First-principles data

According to EAM (force field), Cu5Ag in No. 123 has a G_VRH of 48.01 GPa, a Young's modulus (Voigt–Reuss–Hill average) of 129.4 GPa, an elastic stiffness constant C11 of 236.7 GPa, an elastic stiffness constant C12 of 81.95 GPa, an elastic stiffness constant C13 of 124.4 GPa and an elastic stiffness constant C33 of 154.4 GPa.